Simulation summary

interstitial O near the interface of amorphous SiO2 on amorphous InGaZnO4 (model 2), 5.2 Å into the amorphous InGaZnO4 from interface 2, bonded to 1 O at charge +2, bonded to 1 Si + 2 Zn at charge -2 / DFT (r2SCAN) (remark: one site in one model; the glass itself may hold the carrier; the defect moves or rebonds away from this site; its depth differs with its charge; the same calculation in HSE06 missed its lab check) / transition level above valence band of amorphous InGaZnO4 (+1/0): 0.22 eV / transition level above valence band of amorphous InGaZnO4 (0/-2): 0.70 eV
near-interfacial V_O defect with one N atom added, a-Al2O3 on a-InGaZnO4, z = 0.6 Å into amorphous Al2O3, with z = 0 at interface 1 / HISS (remark: one site in one model; the passivant doesn't stay bonded at the defect; includes a wider rearrangement of the stack; an unsure charge correction; its depth differs with its charge; the same calculation in HSE06 missed its lab check) / transition level above valence band of amorphous InGaZnO4 (+5/-1): 2.47 eV